| Crystal | Symmetry | Theory | V/N [Å3/atom] |
|---|---|---|---|
| TaW5Mo | Fmm2, no. 42 | EAM (force field) | 16 |
| Na2TiNi2S4 | C2/m, no. 12 | SevenNet-0 (machine-learned potential) | 17 |